monoclinic CoAgAs4(010) slab [P21/c, #14], slab thickness = 9.0 Å
functional: DFT (PBE)
density of electronic states g(E) within roughly 0.2 eV on either side of the Fermi level: 0.461 states/eV per atom